Calculated properties

compound  space group  case  method  remark  result  measured
ordered Cs0.5Na0.5Cd4As3  Pmmm  -  DFT-PBE  -  ρ_calc 5.655 g/cm3; nearest-neighbor distance averaged over all atoms 2.891 Å; length of lattice vector a 4.550 Å; lattice constant b 9.101 Å; lattice constant c 10.67 Å; mean first-shell distance ⟨R⟩ for the As site 2.824 Å  -
Al7Cu4Ni  Pmmm  -  DFT-PBE  -  ρ_calc 4.423 g/cm3; nearest-neighbor distance averaged over all atoms 2.516 Å; length of lattice vector a 4.203 Å; lattice constant b 5.162 Å; lattice constant c 8.681 Å; average nearest-neighbor distance at the 10-coordinate Ni site 2.529 Å  Al7Cu4Ni (R-3m): density = 5.48 g/cm³
PbSiC2  P3m1  P3m1 order with 38% unlike pairs  DFT-PBE  -  ρ_calc 7.484 g/cm3; nearest-neighbor distance averaged over all atoms 1.998 Å; length of lattice vector a 3.417 Å; lattice constant c 22.77 Å  -
N2OZr2  P21/m  relaxed from P-1  DFT-PBE  -  ρ_calc 5.819 g/cm3; nearest-neighbor distance averaged over all atoms 2.089 Å; length of lattice vector a 4.322 Å; lattice constant b 3.477 Å; lattice constant c 8.750 Å; β angle of the conventional unit cell 100.6 deg  -
AlCs2I6Li  P4/mmm  -  DFT-PBEsol  -  ρ_calc 4.608 g/cm3; nearest-neighbor distance averaged over all atoms 2.994 Å; length of lattice vector a 5.746 Å; lattice constant c 11.58 Å; average nearest-neighbor distance at the 6-coordinate Al site 2.785 Å  -
BiO6Pb2Ta  P4/mmm  -  DFT-PBE  -  ρ_calc 9.549 g/cm3; nearest-neighbor distance averaged over all atoms 2.244 Å; length of lattice vector a 4.273 Å; lattice constant c 8.577 Å; average nearest-neighbor distance at the 12-coordinate Pb site 3.030 Å  -
MgO4Si2  Imma  -  DFT (LDA)  -  ρ_calc 3.325 g/cm3; nearest-neighbor distance averaged over all atoms 1.778 Å; length of lattice vector a 5.266 Å; lattice constant b 6.963 Å; lattice constant c 7.871 Å; mean first-shell distance ⟨R⟩ for the Si site 1.922 Å  -
Al16Co7Zr6  Fm-3m  uniaxial strain ε = -1% along [001]  DFT-PBEsol  -  ρ_calc 5.442 g/cm3; nearest-neighbor distance averaged over all atoms 2.509 Å; min. Zr–1NN distance 2.802 Å; first-shell Zr bond distance (max.) 3.356 Å; average strain perpendicular to the loading direction 0.436 %  -
CoMnO6Sr2  P4/mmm  -  DFT-PBEsol  -  ρ_calc 5.921 g/cm3; nearest-neighbor distance averaged over all atoms 2.035 Å; length of lattice vector a 3.753 Å; lattice constant c 7.666 Å; average nearest-neighbor distance at the 6-coordinate Mn site 1.881 Å  -
WO2Br  P4/mmm  -  DFT (LDA)  -  ρ_calc 6.759 g/cm3; nearest-neighbor distance averaged over all atoms 2.053 Å; length of lattice vector a 3.770 Å; lattice constant c 5.113 Å; average nearest-neighbor distance at the 2-coordinate Br site 2.557 Å  -
NbSe6TaZr  P3m1  -  DFT-PBE  -  ρ_calc 7.290 g/cm3; nearest-neighbor distance averaged over all atoms 2.681 Å; length of lattice vector a 4.775 Å; lattice constant c 9.677 Å; mean first-shell distance ⟨R⟩ for the Se site 2.989 Å  -
C2Ge2Si3Ta  P3m1  -  DFT-r2SCAN  -  ρ_calc 5.991 g/cm3; nearest-neighbor distance averaged over all atoms 2.125 Å; length of lattice vector a 3.006 Å; lattice constant c 15.39 Å; mean first-shell distance ⟨R⟩ for the Ta site 2.099 Å  -
HgMgNaNd  F-43m  uniaxial strain ε = -2% along [001]  DFT-PBEsol  not the ground state  ρ_calc 6.260 g/cm3; nearest-neighbor distance averaged over all atoms 3.233 Å; min. Nd–1NN distance 3.233 Å; first-shell Nd bond distance (max.) 3.233 Å; average strain perpendicular to the loading direction 0.834 %  -
BaHfO6Sc2  P4/mmm  -  DFT-PBE  -  ρ_calc 6.353 g/cm3; nearest-neighbor distance averaged over all atoms 2.150 Å; length of lattice vector a 4.000 Å; lattice constant c 8.197 Å; average nearest-neighbor distance at the 4-coordinate Ba site 2.828 Å  -
AgF4Sb  R-3m  -  DFT-PBE  -  ρ_calc 5.369 g/cm3; nearest-neighbor distance averaged over all atoms 2.324 Å; length of lattice vector a 4.089 Å; lattice constant c 19.58 Å; average nearest-neighbor distance at the 8-coordinate Sb site 2.353 Å  -
Ag6BSi2  P-62m  -  DFT-PBE  -  ρ_calc 8.240 g/cm3; nearest-neighbor distance averaged over all atoms 2.552 Å; length of lattice vector a 7.584 Å; lattice constant c 2.889 Å; mean first-shell distance ⟨R⟩ for the Ag site 2.844 Å  -
Al  Im-3m  -  DFT-PBE  -  ρ_calc 2.661 g/cm3; nearest-neighbor distance averaged over all atoms 2.797 Å; length of lattice vector a 3.229 Å; average nearest-neighbor distance at the 8-coordinate Al site 2.797 Å  Al (phase not stated): density = 2.7 g/cm³ (4.2 K, 99.7% purity)
ordered AlSe0.5S0.5  P-6m2  -  PBE+D3(BJ)  -  ρ_calc 2.981 g/cm3; nearest-neighbor distance averaged over all atoms 2.382 Å; length of lattice vector a 3.638 Å; lattice constant c 16.04 Å; average nearest-neighbor distance at the 4-coordinate Al site 2.429 Å  -
rock-salt HfN  Fm-3m  +1.5% biaxial strain in the (001) plane  DFT (LDA)  -  ρ_calc 14.02 g/cm3; nearest-neighbor distance averaged over all atoms 2.221 Å; min. N–1NN distance 2.221 Å; first-shell N bond distance (max.) 2.265 Å; strain component in the direction normal to (001) -0.476 %  unstrained HfN (Fm-3m): density = 14 g/cm³
Al4Ga3N8Y  Pm  -  DFT-PBEsol  -  ρ_calc 4.625 g/cm3; nearest-neighbor distance averaged over all atoms 1.921 Å; length of lattice vector a 5.575 Å; lattice constant b 3.217 Å; lattice constant c 10.37 Å; β angle of the conventional unit cell 90.70 deg  -
Cr4N5V  R-3m  -  DFT-PBEsol  -  ρ_calc 6.473 g/cm3; nearest-neighbor distance averaged over all atoms 2.025 Å; length of lattice vector a 2.906 Å; lattice constant c 34.61 Å; average nearest-neighbor distance at the 6-coordinate Cr site 2.035 Å  -
CdO6Sc2Sn  P-3m1  -  r2SCAN+D3(BJ)  -  ρ_calc 5.389 g/cm3; nearest-neighbor distance averaged over all atoms 2.043 Å; length of lattice vector a 3.448 Å; lattice constant c 12.48 Å; average nearest-neighbor distance at the 4-coordinate Sc site 2.007 Å  -
CaBe2Ge2-type Pd2Sb2Sr  -  -  DFT-r2SCAN  -  ρ_calc 7.697 g/cm3; nearest-neighbor distance averaged over all atoms 2.838 Å; length of lattice vector a 4.677 Å; lattice constant c 10.73 Å; average nearest-neighbor distance at the 18-coordinate Sr site 3.615 Å  a = 4.653, c = 10.629 Å (CaBe2Ge2 type, polycrystal, 298 K, 1.4 K superconducting phase (LSP), powder XRD)
SnGe2C3  Imm2  -  DFT-PBEsol  -  ρ_calc 6.320 g/cm3; nearest-neighbor distance averaged over all atoms 2.003 Å; length of lattice vector a 3.329 Å; lattice constant b 10.01 Å; lattice constant c 4.731 Å; average nearest-neighbor distance at the 4-coordinate Ge site 1.991 Å  -